According to DFT (r2SCAN), Ga in place of Ge or Si at the interface of Ge on Si(001) (1.69×10¹⁴ per cm²) has an E(Si site, interior of Si) − E(main interface site) of 0.53 eV, an energy at the substitutional site in the sixth Si atomic layer relative to the main interface site of 0.50 eV, an energy change on moving the impurity from the main interface site to a substitutional site in the third atomic layer of Si of 0.39 eV, a substitutional impurity energy in the second atomic plane of silicon, referenced to the principal interface site of 0.34 eV, an energy on the substitutional site in the first atomic layer of Si relative to the main interface site of 0.18 eV and an energy on the substitutional site in the first atomic layer of Ge relative to the main interface site of 0.13 eV.
At the DFT (r2SCAN) level, interfacial Ga_Si in the C49-TiSi2(131)/Si(111) contact (1.3×10¹⁴ cm⁻²) (remark: an idealized interface; this method failed its lab check) shows an E(Si site, interior of Si) − E(main interface site) of 0.81 eV, an energy at the substitutional site in the sixth Si atomic layer relative to the main interface site of 0.77 eV, an energy change on moving the impurity from the main interface site to a substitutional site in the third atomic layer of Si of 0.51 eV, an energy on the substitutional site in the first atomic layer of Si relative to the main interface site of 0.17 eV, a relative energy of the impurity substituting for Si in the first C49-TiSi2 atomic layer, referenced to the main interface site of 0.00 eV and an impurity energy on the silicon sublattice deep inside C49-TiSi2, measured from the main interface site of 0.09 eV.
At the hybrid DFT (HSE06) level, 4H-SiC(0001) covered by SiO2, with chlorine in an interstitial site at the interface (1.74×10¹⁴ cm⁻²) (remark: a nearly equal site gives another shift; energies inside the oxide are probably several eV too high; an idealized interface; this method failed its lab check) shows an interstitial impurity energy in bulk 4H-SiC relative to the main interface site of 5.58 eV, an energy of the interstitial configuration at the interface, measured from the primary interface site of 0.00 eV and an energy of an interstitial in bulk SiO2 relative to the main interface site of -2.24 eV.
According to hybrid DFT (HSE06), Sn substituting for Ge at the NiGe(101)/Ge(111) interface (1.79×10¹⁴ cm⁻²) (remark: an idealized interface; the same calculation in r2SCAN failed its lab check) has an E(Ge site, interior of Ge) − E(main interface site) of 0.54 eV, an energy change on moving the impurity from the main interface site to a substitutional site in the third atomic layer of Ge of 0.44 eV, an energy difference ΔE for Ge-site substitution in the first NiGe atomic layer, measured from the main interface site of 0.00 eV and a ΔE (substituting for Ge in bulk NiGe, relative to the main interface site) of 0.47 eV.
At the DFT (r2SCAN) level, Ga substituting for Ge or Si at the Si/Si0.75Ge0.25(001) interface (1.66×10¹⁴ cm⁻²) (remark: the alloy is an ordered stand-in) shows an energy difference ΔE for Si-site substitution in the first Si0.75Ge0.25 atomic layer, measured from the main interface site of 0.03 eV and an E(Si site, interior of Si) − E(main interface site) of 0.14 eV.
At the hybrid DFT (HSE06) level, interfacial Be occupying the Ga site at the Pt(001)/GaN(0001) contact (1.42×10¹⁴ cm⁻²) (remark: a lone dopant may differ; an idealized interface; the same calculation in r2SCAN failed its lab check on Si and Ge) shows a ΔE (substituting for Ga in bulk GaN, relative to the main interface site) of 0.87 eV, an energy relative to the main interface site (Ga site, third atomic layer of GaN) of 0.23 eV and an energy difference ΔE for Ga-site substitution in the first GaN atomic layer, measured from the main interface site of 0.00 eV.
At the DFT (r2SCAN) level, Ge substituting for Si at the NiSi(100)/Si(111) interface (1.3×10¹⁴ cm⁻²) (remark: the contact is strongly strained; an idealized interface; this method failed its lab check) shows an E(Si site, interior of Si) − E(main interface site) of 0.01 eV, an energy at the substitutional site in the sixth Si atomic layer relative to the main interface site of 0.00 eV, an energy change on moving the impurity from the main interface site to a substitutional site in the third atomic layer of Si of 0.00 eV, an energy on the substitutional site in the first atomic layer of Si relative to the main interface site of 0.12 eV and a ΔE (substituting for Si in bulk NiSi, relative to the main interface site) of 0.44 eV.
At the DFT (r2SCAN) level, interfacial C occupying Ge or Si lattice sites in the SiO2/Si0.75Ge0.25(001) heterostructure (1.66×10¹⁴ cm⁻²) (remark: energies inside the oxide are probably several eV too high; an idealized interface; this method failed its lab check) shows an energy difference ΔE for Si-site substitution in the first Si0.75Ge0.25 atomic layer, measured from the main interface site of 3.50 eV, a ΔE (substituting for Si in bulk SiO2, relative to the main interface site) of 6.16 eV and a ΔE (substituting for O in bulk SiO2, relative to the main interface site) of 3.38 eV.
At the DFT (r2SCAN) level, Sb in place of Si at the interface of TiSi(101) on Si(001) (1.69×10¹⁴ per cm²) (remark: a nearly equal site gives another shift; an idealized interface; this method failed its lab check) shows an E(Si site, interior of Si) − E(main interface site) of 0.76 eV, a relative energy (Si site in the 7th atomic layer of Si vs. main interface site) of 0.66 eV, an energy change on moving the impurity from the main interface site to a substitutional site in the third atomic layer of Si of 0.35 eV, a substitutional impurity energy in the second atomic plane of silicon, referenced to the principal interface site of 0.00 eV, an energy on the substitutional site in the first atomic layer of Si relative to the main interface site of 0.23 eV and an energy difference ΔE for Si-site substitution in the first TiSi atomic layer, measured from the main interface site of 0.07 eV.
According to hybrid DFT (HSE06), Li as an interstitial at the interface of Si0.75Ge0.25 on Si(001) (1.69×10¹⁴ per cm²) (remark: the alloy is an ordered stand-in) has an energy of an interstitial in bulk Si relative to the main interface site of 0.07 eV, an energy of the interstitial configuration at the interface, measured from the primary interface site of 0.00 eV and an energy of an interstitial in bulk Si0.75Ge0.25 relative to the main interface site of -0.01 eV.
At the DFT (r2SCAN) level, B substituting for Ge at the TiGe2(010)/Ge(001) interface (1.24×10¹⁴ cm⁻²) (remark: another sort of site lies lower; the contact is strongly strained; an idealized interface; this method failed its lab check) shows an E(Ge site, interior of Ge) − E(main interface site) of 0.65 eV, a relative energy (Ge site in the 7th atomic layer of Ge vs. main interface site) of 0.60 eV, an energy change on moving the impurity from the main interface site to a substitutional site in the third atomic layer of Ge of 0.26 eV, a substitutional impurity energy in the second atomic plane of germanium, referenced to the principal interface site of 0.40 eV, an energy on the substitutional site in the first atomic layer of Ge relative to the main interface site of 0.69 eV and an energy difference ΔE for Ge-site substitution in the first TiGe2 atomic layer, measured from the main interface site of 0.00 eV.
According to hybrid DFT (HSE06), N in place of Si at the interface of Y3Si5(0001) on Si(111) (1.3×10¹⁴ per cm²) (remark: another sort of site lies lower; a lone dopant may differ; an idealized interface; the same calculation in r2SCAN failed its lab check) has an E(Si site, interior of Si) − E(main interface site) of 1.85 eV, an energy change on moving the impurity from the main interface site to a substitutional site in the third atomic layer of Si of 1.46 eV, an energy of the interstitial configuration at the interface, measured from the primary interface site of -1.04 eV, an interface Si-site substitution energy relative to the main interface site of 0.00 eV and a ΔE (substituting for Si in bulk Y3Si5, relative to the main interface site) of 0.90 eV.
According to DFT (r2SCAN), Pd-for-Mo substitution at the MoSi2/Si interface, MoSi2(110) ∥ Si(001) (1.12×10¹⁴ cm⁻²) (remark: another sort of site lies lower; a nearly equal site gives another shift; an idealized interface; this method failed its lab check) has an energy of an interstitial in bulk Si relative to the main interface site of 1.15 eV, an energy difference ΔE for Si-site substitution in the first MoSi2 atomic layer, measured from the main interface site of -0.68 eV, an energy of the interstitial configuration at the interface, measured from the primary interface site of -0.80 eV, a relative energy (Mo site in the 2nd atomic layer of MoSi2 vs. main interface site) of 0.00 eV and a ΔE (substituting for Mo in bulk MoSi2, relative to the main interface site) of 1.40 eV.
According to DFT (r2SCAN), Al in place of Si at the interface of SiO2 on Si(111), graded model (1.95×10¹⁴ per cm²) (remark: a nearly equal site gives another shift; energies inside the insulator are largely the cost of charging the slab; a lone dopant may differ; an idealized interface; this method failed its lab check) has an E(Si site, interior of Si) − E(main interface site) of 0.98 eV, an energy at the substitutional site in the sixth Si atomic layer relative to the main interface site of 0.98 eV, an energy change on moving the impurity from the main interface site to a substitutional site in the third atomic layer of Si of 0.96 eV, an energy on the substitutional site in the first atomic layer of Si relative to the main interface site of 0.00 eV, an interface Si-site substitution energy relative to the main interface site of 0.28 eV and a ΔE (substituting for Si in bulk SiO2, relative to the main interface site) of 1.89 eV.
At the hybrid DFT (HSE06) level, Ga in place of Si at the interface of SiO2 on Si(001), rough model (1.69×10¹⁴ per cm²) (remark: energies inside the insulator are largely the cost of charging the slab; an idealized interface; this method failed its lab check) shows an E(Si site, interior of Si) − E(main interface site) of 0.23 eV, an energy change on moving the impurity from the main interface site to a substitutional site in the third atomic layer of Si of 0.00 eV and a substitutional impurity energy in the second atomic plane of silicon, referenced to the principal interface site of 0.10 eV.
At the DFT (r2SCAN) level, substitutional Ge on the Si site at the CoSi2(001)/Si(001) interface, sevenfold structure (1.69×10¹⁴ cm⁻²) (remark: the contact is strongly strained; an idealized interface; this method failed its lab check) shows an E(Si site, interior of Si) − E(main interface site) of 0.02 eV, a relative energy (Si site in the 7th atomic layer of Si vs. main interface site) of 0.02 eV, an energy change on moving the impurity from the main interface site to a substitutional site in the third atomic layer of Si of 0.00 eV, a substitutional impurity energy in the second atomic plane of silicon, referenced to the principal interface site of 0.14 eV, an energy on the substitutional site in the first atomic layer of Si relative to the main interface site of 0.31 eV and a ΔE (substituting for Si in bulk CoSi2, relative to the main interface site) of 0.69 eV.